At the the study of a defect (r²SCAN, against HSE06's band edges) level, the nitrogen interstitial in Al2Ge2O7 (No. 15) shows a defect formation energy at mid-gap under the most favorable growth conditions of 4.96 eV and a formation energy of the interstitial with the Fermi level at midgap, referenced to the pure element of 3.93 eV.

According to the study of a defect (r²SCAN+rVV10, against HSE06's band edges, with one trapped carrier's self-interaction removed), substitutional silver on the mercury site in Mg2HgSe3 (No. 9) has a defect formation energy at mid-gap under the most favorable growth conditions of 0.56 eV.